DFT results

Within optPBE-vdW, Ba3Pd3Zn3Ga2Si (space group Cm) (remark: doubtful) is found to have a mixing enthalpy with respect to R3m BaPdZnGa and R3m BaPdZnSi of 3.159 meV atom⁻¹.